## transfer of W$_{2}$Br$_{8}$S$_{2}$ from the crystal to the gas phase, molecular crystal, sp. gr. P21/c, Z(primitive) = 2
r2SCAN+rVV10//rev-vdW-DF2 results
remark: the same calculation in rev-vdW-DF2 missed its lab check on differences between like compounds
E$_{sub}$ (no ZPE or thermal corrections): 163.1 kJ mol⁻¹
Δ$_{sub}$H at 298 K: 158.1 kJ mol⁻¹

## solid Ti(C14H19)Cl3 (C14H19 has SMILES CC1=C(C)C(C)c2c1c(C)[c-](C)c2C), crystalline molecular solid of P212121 symmetry, 4 formula units per primitive unit cell
rev-vdW-DF2 results
remark: this method missed its lab check on differences between like compounds; this functional's sublimation energies depend on the pseudopotentials
E$_{sub}$ (no ZPE or thermal corrections): 125.0 kJ mol⁻¹
ΔH$_{subl}$ at 298 K (est., static energy less 2RT): 120.1 kJ mol⁻¹
cohesive energy of the crystal relative to unrelaxed molecules: 128.7 kJ mol⁻¹
energy change upon gas-phase geometry optimization of a molecule extracted from the crystal: -3.6 kJ mol⁻¹

## solid Mo(C4H6)3 (C4H6 has SMILES C=CC=C), ordered representation of a disordered molecular crystal, in space group P63/m, primitive cell containing 2 formula units
r2SCAN+rVV10//rev-vdW-DF2 results
remark: the same calculation in rev-vdW-DF2 missed its lab check on differences between like compounds
E$_{sub}$ (no ZPE or thermal corrections): 100.1 kJ mol⁻¹
Δ$_{sub}$H at 298 K: 95.3 kJ mol⁻¹

## solid V(thd)2O, molecular crystal, space group P21, 2 formula units per primitive cell, an ordered model of a disordered crystal
r2SCAN-D4//rev-vdW-DF2 results
remark: the same calculation in rev-vdW-DF2 missed its lab check on differences between like compounds
E$_{sub}$ (no ZPE or thermal corrections): 132.4 kJ mol⁻¹
ΔH$_{subl}$ at 298 K (est., static energy less 2RT): 127.5 kJ mol⁻¹
change in D4 dispersion energy on sublimation (static, gas minus crystal): 91.5 kJ mol⁻¹

## Pt(acac)2 crystal, crystal of discrete molecules packed in P$\bar{1}$, 1 f.u. in the primitive cell
r2SCAN-D4//rev-vdW-DF2 results
remark: the same calculation in rev-vdW-DF2 missed its lab check on differences between like compounds
E$_{sub}$ (no ZPE or thermal corrections): 124.3 kJ mol⁻¹
Δ$_{sub}$H at 298 K: 119.3 kJ mol⁻¹
change in D4 dispersion energy on sublimation (static, gas minus crystal): 68.6 kJ mol⁻¹

## solid Ti(C5H10NO2)4 (C5H10NO2 has SMILES CCN(CC)C(=O)[O-]), molecular crystal, space group P21/c, 4 formula units per primitive cell, an ordered model of a disordered crystal
PBE0-D4//rev-vdW-DF2 results
remark: the same calculation in rev-vdW-DF2 missed its lab check on differences between like compounds; a free molecule wasn't fully relaxed
E$_{sub}$ (no ZPE or thermal corrections): 171.4 kJ mol⁻¹
ΔH$_{subl}$ at 298 K (est., static energy less 2RT): 166.4 kJ mol⁻¹
change in D4 dispersion energy on sublimation (static, gas minus crystal): 174.8 kJ mol⁻¹

## sublimation Zn2(C10H14NO)2(Et)2(s) → Zn2(C10H14NO)2(Et)2(g) (C10H14NO has SMILES Cc1cccc(CC(C)(C)[O-])n1), molecular crystal, space group P1, 1 formula unit per primitive cell
PBE0-D4//rev-vdW-DF2 results
remark: the same calculation in rev-vdW-DF2 missed its lab check on differences between like compounds
E$_{sub}$ (no ZPE or thermal corrections): 150.5 kJ mol⁻¹
ΔH$_{subl}$ at 298 K (est., static energy less 2RT): 145.5 kJ mol⁻¹
change in D4 dispersion energy on sublimation (static, gas minus crystal): 161.5 kJ mol⁻¹

## sublimation Zn4(C6H10NO2)4(Me)4(s) → Zn4(C6H10NO2)4(Me)4(g) (C6H10NO2 has SMILES O=C([O-])N1CCCCC1), molecular crystal, sp. gr. P42/n, Z(primitive) = 2
PBE0-D4//rev-vdW-DF2 results
remark: the same calculation in rev-vdW-DF2 missed its lab check on differences between like compounds
E$_{sub}$ (no ZPE or thermal corrections): 176.5 kJ mol⁻¹
ΔH$_{subl}$ at 298 K (est., static energy less 2RT): 171.5 kJ mol⁻¹
change in D4 dispersion energy on sublimation (static, gas minus crystal): 183.0 kJ mol⁻¹